Computed values

At the r2SCAN+rVV10 level, the etch step *HfCl + HCl(g) → *HfCl-Cl + H (on 1 O) (HCl splitting its H-Cl bond; once the site has reacted with 1 HCl) on bare monoclinic HfO2(-111) (1.31 nm² cell) (remark: the saddle covers only a later part of the step) shows a transition-state Bader charge of the reacting Hf atom of 2.70 e, a transition-state Bader charge of the reacting O atom of -1.32 e, a transition-state Bader charge of the reacting Cl atom of -0.72 e and a transition-state Bader charge of the reacting H atom of 0.62 e.